DFT results

orthorhombic BaSrMn2O5 in Pmc21, No. 26, no spin by PBE → volume per atom 13.0 A^3/atom
tetragonal Ca2TiVO6 in P4/mmm, No. 123, at 4.5 GPa by r2SCAN → spin polarisation near the Fermi level 98.49 %
monoclinic Hf2TiGeO8 in Cm, No. 8, +0.5% biaxial strain in the (001) plane by r2SCAN → volume per atom 13.0 A^3/atom
cubic K2TaNbO6 in Fm-3m, No. 225 by PBE → volume per atom 13.1 A^3/atom
rhombohedral InGaSe2 in R3m, No. 160 by PBE0@PBE (remark: doubtful: the step to a band edge, which was taken from another method's bands, may not hold here) → computed electronic band gap 1.58 eV
InGaAs2 in Cm by PBE → minimum distance from As to its nearest neighbors 2.473 Å, maximum first-shell bond length around arsenic 2.688 Å
Lu2MoN2O2 in P-6m2, at 2.5 GPa by PBE+U → electronic density of states near the Fermi level (within about 0.2 eV) 0.229 states/eV per atom, largest atomic spin magnetic moment 0.412 μB
trigonal ScGaN2 in P3m1, No. 156, +1% biaxial strain in the (11-20) plane by PBE → εzz (z normal to the (11-20) plane) -0.829 %